Formula, Space group, Theory, Result
Na16B8O21, P1, HSE06 hybrid DFT, V/N 11.5 Å3/atom
BaMgIn, P4/nmm, r2SCAN meta-GGA, average formation energy E_f for a vacancy set 1.21 eV